First-principles data

| compound | symmetry | theory | result |
|---|---|---|---|
| RbCmS$_2$ | P6$_3$/mmc | r2SCAN+rVV10 | DOS-weighted average of E − E$_{VBM}$ over occupied S 3p states -1.58 eV |
| MnThTe3 | Cmcm | r2SCAN+rVV10 | DOS-weighted average of E − E$_{VBM}$ over occupied Te 5s states -11.25 eV; Te 5p electron count per atom (filled states) 4.6; DOS-weighted average of E − E$_{VBM}$ over occupied Te 5p states -2.90 eV |
| Zn$_3$Ga$_2$Cr$_{12}$S$_{24}$ | I-4m2 | r2SCAN | DOS-weighted average of E − E$_{VBM}$ over occupied Cr 3d states -2.25 eV; S 3p electron count per atom (filled states) 4.7; DOS-weighted average of E − E$_{VBM}$ over occupied S 3p states -3.15 eV |
| Cu$_2$GaSbS$_4$ | Pmn2$_1$ | r2SCAN | DOS-weighted average of E − E$_{VBM}$ over occupied Sb 5s states -8.66 eV; Sb 5p electron count per atom (filled states) 2.3; S 3p electron count per atom (filled states) 4.7; DOS-weighted average of E − E$_{VBM}$ over occupied S 3p states -3.92 eV |
| Ag$_2$PbGeS$_4$ | Ama2 | r2SCAN | DOS-weighted average of E − E$_{VBM}$ over occupied Ge 4s states -10.58 eV; Ge 4p electron count per atom (filled states) 2.2; S 3p electron count per atom (filled states) 4.7; DOS-weighted average of E − E$_{VBM}$ over occupied S 3p states -3.03 eV |
| Ba$_2$CrTaS$_6$ | R-3m | r2SCAN | DOS-weighted average of E − E$_{VBM}$ over occupied S 3p states -2.62 eV |
| K3GdI6 | C2 | r2SCAN+rVV10 | DOS-weighted average of E − E$_{VBM}$ over occupied I 5p states -0.89 eV |
| KLi$_2$Bi$_3$Se$_6$ | C2/m | r2SCAN+rVV10 | DOS-weighted average of E − E$_{VBM}$ over occupied Se 4p states -1.83 eV |
| Rb$_2$Pu$_2$TiS$_6$ | C2/m | r2SCAN+rVV10 | DOS-weighted average of E − E$_{VBM}$ over occupied Ti 3d states -3.57 eV; S 3p electron count per atom (filled states) 4.7; DOS-weighted average of E − E$_{VBM}$ over occupied S 3p states -3.14 eV |
| CuPt-ordered In$_2$AsP | R3m | r2SCAN+rVV10 | DOS-weighted average of E − E$_{VBM}$ over occupied As 4p states -2.50 eV; P 3p electron count per atom (filled states) 3.8; DOS-weighted average of E − E$_{VBM}$ over occupied P 3p states -2.77 eV |
| Cs$_2$RbAlCl$_6$ | Fm-3m | r2SCAN+rVV10 | DOS-weighted average of E − E$_{VBM}$ over occupied Cl 3p states -1.22 eV |
| CeCuTeS | P21/c | r2SCAN | DOS-weighted average of E − E$_{VBM}$ over occupied Te 5s states -11.59 eV; Te 5p electron count per atom (filled states) 4.6; DOS-weighted average of E − E$_{VBM}$ over occupied Te 5p states -3.10 eV; S 3p electron count per atom (filled states) 4.7; DOS-weighted average of E − E$_{VBM}$ over occupied S 3p states -3.73 eV |
| Tl$_2$BaI$_4$ | Cmmm | r2SCAN+rVV10 | DOS-weighted average of E − E$_{VBM}$ over occupied I 5p states -1.81 eV |
| AuInS$_2$ | Pccm | r2SCAN+rVV10 | DOS-weighted average of E − E$_{VBM}$ over occupied S 3p states -3.25 eV |
| K$_2$LaBiTe$_4$ | P2/m | r2SCAN+rVV10 | DOS-weighted average of E − E$_{VBM}$ over occupied Bi 6s states -10.22 eV; Bi 6p electron count per atom (filled states) 2.4; Te 5s electron count per atom (filled states) 1.8; DOS-weighted average of E − E$_{VBM}$ over occupied Te 5s states -9.66 eV; Te 5p electron count per atom (filled states) 4.8; DOS-weighted average of E − E$_{VBM}$ over occupied Te 5p states -1.17 eV |
| KCdUCl6 | P-31c | r2SCAN+U | DOS-weighted average of E − E$_{VBM}$ over occupied U 5f states -0.07 eV; Cl 3p electron count per atom (filled states) 5.5; DOS-weighted average of E − E$_{VBM}$ over occupied Cl 3p states -4.02 eV |
| CeAgBr$_6$ | P-1 | r2SCAN+rVV10 | DOS-weighted average of E − E$_{VBM}$ over occupied Br 4p states -1.80 eV |
| CuInZrTe3 | P21/m | r2SCAN+rVV10 | DOS-weighted average of E − E$_{VBM}$ over occupied Zr 4d states -3.04 eV; Te 5s electron count per atom (filled states) 1.8; DOS-weighted average of E − E$_{VBM}$ over occupied Te 5s states -11.65 eV; Te 5p electron count per atom (filled states) 4.5; DOS-weighted average of E − E$_{VBM}$ over occupied Te 5p states -3.21 eV |
| Al$_2$TeS$_4$ | I4/m | r2SCAN | DOS-weighted average of E − E$_{VBM}$ over occupied S 3p states -3.03 eV |
| Sr$_3$Ge$_2$As$_4$ | P2$_1$/c | r2SCAN+rVV10 | DOS-weighted average of E − E$_{VBM}$ over occupied As 4p states -1.81 eV |
| Ga$_3$AsTe$_2$Se | Cm | r2SCAN+rVV10 | DOS-weighted average of E − E$_{VBM}$ over occupied Se 4p states -2.27 eV |
| Rb3NaPa3Se8 | R-3m | r2SCAN+rVV10 | DOS-weighted average of E − E$_{VBM}$ over occupied Se 4p states -2.93 eV |
| CsAgAcBr$_5$ | C2/c | r2SCAN+rVV10 | DOS-weighted average of E − E$_{VBM}$ over occupied Ac 5f states -1.52 eV; Br 4p electron count per atom (filled states) 5.5; DOS-weighted average of E − E$_{VBM}$ over occupied Br 4p states -1.72 eV |
| Ba$_3$InSb$_3$ | Cmce | r2SCAN+rVV10 | DOS-weighted average of E − E$_{VBM}$ over occupied Sb 5s states -8.34 eV; Sb 5p electron count per atom (filled states) 4.5; DOS-weighted average of E − E$_{VBM}$ over occupied Sb 5p states -1.31 eV |
| Cs$_3$Bi$_2$I$_3$Cl$_6$ | P-3m1 | r2SCAN+rVV10 | DOS-weighted average of E − E$_{VBM}$ over occupied I 5p states -1.12 eV; Cl 3p electron count per atom (filled states) 5.5; DOS-weighted average of E − E$_{VBM}$ over occupied Cl 3p states -2.05 eV |
| SrCdSn$_2$Cl$_8$ | P-1 | r2SCAN+rVV10 | DOS-weighted average of E − E$_{VBM}$ over occupied Cl 3p states -2.45 eV |
| Pb2RuCl8 | C2/m, no. 12 | r2SCAN+rVV10 | DOS-weighted average of E − E$_{VBM}$ over occupied Cl 3p states -2.57 eV |
| Ba2NpS6 | P42/nmc | r2SCAN+rVV10 | DOS-weighted average of E − E$_{VBM}$ over occupied S 3p states -2.67 eV |
| LiUBr$_2$Cl$_4$ | C2 | r2SCAN+rVV10 | DOS-weighted average of E − E$_{VBM}$ over occupied Cl 3p states -2.32 eV |
| LaCuSe$_2$ | P2$_1$/c | r2SCAN+rVV10 | DOS-weighted average of E − E$_{VBM}$ over occupied Se 4p states -3.38 eV |
| Na$_2$ScNpTe$_4$ | P2/m | r2SCAN+rVV10 | DOS-weighted average of E − E$_{VBM}$ over occupied Te 5s states -10.77 eV; Te 5p electron count per atom (filled states) 4.8; DOS-weighted average of E − E$_{VBM}$ over occupied Te 5p states -2.37 eV |
| Cs2CeSnS4 | P2/m | r2SCAN+rVV10 | DOS-weighted average of E − E$_{VBM}$ over occupied Sn 5s states -5.05 eV; Sn 5p electron count per atom (filled states) 1.6; S 3p electron count per atom (filled states) 4.8; DOS-weighted average of E − E$_{VBM}$ over occupied S 3p states -2.39 eV |